r²SCAN+rVV10 predicts that polar orthorhombic (Pca21) ZrO2 with Y on 12.5% of the cation sites and compensating vacancies on 3.12% of the O sites ((111)-oriented film at 0% biaxial strain, single Zr28Y4O62 special quasirandom structure) (remark: a more distorted form of the stress-free polar phase is lower) has an average QTAIM atomic charge of O of -1.35 e.
r²SCAN+rVV10 predicts that polar orthorhombic (Pca21) HfO2 with Ti on 6.25% of the cation sites ((001) film at +1% biaxial strain, one quasi-random Hf30Ti2O64 cell) has an average QTAIM atomic charge of O of -1.35 e.